| Formula | Space group | System | Method | Remark | Result |
|---|---|---|---|---|---|
| brownmillerite-type Ca$_2$Al$_2$O$_5$ | - | W dopant on an Al site (4-fold site), 1-in-8 replacement | DFT-HSE06 | - | calculated largest eigenvalue gap in the neighborhood of the Fermi level 1.963 eV; calculated occupied-unoccupied gap 1.963 eV; net spin magnetic moment per cell 1 μB |
| WMoS$_2$Se$_2$ | Pmc2$_1$, orthorhombic | isolated sheet, 1 monolayer | r2SCAN+rVV10 | - | IP 5.71 eV |
| InAl$_2$AsSb$_2$ | P1, triclinic | neutral interstitial O atom, supercell size: 48 atoms, reference: pure elements | OFR2 | doubtful: it includes the strain energy of another functional's geometry | formation energy E$_f$ -1.64 eV |
| LaYCu$_2$Hf$_4$N$_8$ | Amm2, orthorhombic | - | r2SCAN+SOC | - | calculated bandgap 0.42 eV |
| LaRhGa$_3$ | I4mm, tetragonal | neutral antisite La on the Ga sublattice (5-fold site), 25 atoms per supercell | DFT-HSE06 | - | D(E) averaged from about 0.4 eV below to about 0.4 eV above E$_F$ 0.440 states/eV per atom |
| wurtzite-stannite Cu$_2$CdSiS$_4$ | - | - | DFT-HSE06 | - | formation energy per atom -0.65 eV/atom |
| Hf6PtSe2 | P31m | - | DFT-r2SCAN | - | a 7.458 Å; lattice parameter c 3.637 Å |
| CaTlI3 | P21/m | sheet, 1 layer | r2SCAN+rVV10 | - | avg. NN distance r$_{NN}$ 3.159 Å; distance between the outermost atomic planes 4.493 Å; a 4.500 Å; lattice constant b 12.73 Å |
| CaBi$_2$HfO$_6$ | R3, rhombohedral | Hg dopant on a Bi site (site 2 of 2), 1-in-6 replacement | HSEsol | - | calculated largest eigenvalue gap in the neighborhood of the Fermi level 1.547 eV; calculated occupied-unoccupied gap 0.833 eV; net spin magnetic moment per cell 1 μB; largest local magnetic moment (spin contribution) 0.186 μB |
| MgNiO$_3$ | Pnma, orthorhombic | (100)-oriented surface, film thickness 10.2 Å | PBEsol+DMFT | - | maximum long-time d-shell magnetic moment in the paramagnetic phase 0.068 μB; maximum equal-time d-shell moment 1.237 μB |
| Rb$_2$TiBr$_6$ | Fm$\bar{3}$m, cubic | In dopant on a Ti site, 1-in-4 replacement | DFT (LDA) | - | calculated largest eigenvalue gap in the neighborhood of the Fermi level 1.325 eV; calculated occupied-unoccupied gap 0.000 eV |
| BaPb3 | R-3m | (0001) surface, 22.9 Å film | rev-vdW-DF2 | - | work function Φ 3.28 eV |